{"compound": "SnO2", "space_group": "P3221", "system": "neutral oxygen vacancy defect (Vac(O)), supercell size: 27 atoms, chemical potential limit: Sn-rich", "method": "DFT-PBE", "remark": "doubtful: it includes the strain energy of another functional's geometry", "formation energy E_f [eV]": 0.01}